Calculated properties

* rhombohedral KIO3 (#160): r2SCAN maximum thickness-extensional electromechanical coupling k_t² 52.9 %, highest longitudinal piezoelectric charge constant 63.4 pC/N, maximum longitudinal piezoelectric stress coefficient 1.51 C/m2, piezoelectric voltage coefficient g_33 along the direction of its maximum 419.0 mV m/N, hydrostatic piezoelectric charge coefficient 47.8 pC/N, maximum shear piezoelectric coefficient 59.7 pC/N
* Nb5W (#65): B3LYP average volume per atom 17.9 Å³/atom
* NiMnF6 (#148): r2SCAN+U modulus of rigidity (G) 40 GPa, Young's modulus 90 GPa
* AlPS4 (#82): r2SCAN+rVV10 E_form -0.69 eV atom⁻¹
* 2H-LiNbS2 (P63/mmc): HSE06 computed band-gap energy 1.14 eV
* BaSn4O2(BO3)2 (#15): r2SCAN magnetic moment per atom 0.00 μ_B/atom
* Y2AgCd (P4/mmm): phonons alone in r2SCAN, at 300 K electronic mean free path ℓ at room temperature calculated with r²SCAN 4.3 nm
* PbO (#11): r2SCAN+rVV10 (remark: without LO-TO splitting) highest Γ-point phonon frequency 456 cm-1
* K2Zr3OF12 (#166): r2SCAN magnetic moment per atom 0.00 μ_B/atom
* LaPaN2Se (P4mm): r2SCAN E_form -2.05 eV atom⁻¹
* BaCa7Br8F8 (Cmm2): vdW-DF3-opt2 theoretical density 4.11 g/cm³, formation energy ΔE_cp relative to the most competing phases 22 meV per atom
* TiTaH3 (#25): PBEsol theoretical density 9.30 g/cm³, density of states at the Fermi energy 0.17 per eV per atom